HISS run on AcFePb₂O₆ [R3, No. 146], bismuth substitutional on lead (site 2 of 2), 1/6 substitution (remark: doubtful: the moment doesn't fit the electron count, so bands are partly filled on this k-mesh) finished: calculated widest gap near the Fermi level = 1.659 eV, calculated gap between filled and empty levels = 0.000 eV, net spin moment of the cell = 14.5 μB, largest spin moment on one atom = 4.234 μB
r2SCAN+D3(BJ) run on Sn₃S₂Se₄ [C2/m, No. 12] finished: lattice constant a = 14.01 Å, lattice constant b = 3.774 Å, lattice constant c = 8.942 Å, density = 5.364 g/cm³, mean distance to the nearest neighbour = 2.628 Å, β of the conventional cell = 105.4 °
rev-vdW-DF2 run on NiAs-type titanium(II) sulfide, tantalum substitutional on titanium, 1/18 substitution finished: density of states within about 0.4 eV of the Fermi level = 0.624 states/eV per atom
B1WC run on CdHg₂Se₃ [Cc, No. 9] finished: calculated band gap = 0.4 eV